DFT results

formula & system & theory & T_c (aniso. Eliashberg) [K] & experiment \\
\hline
β-Sn & mu star: 0.09 & anisotropic Eliashberg theory in PBEsol & 4.2 & superconducting temperature = 3.72 K (bulk) \\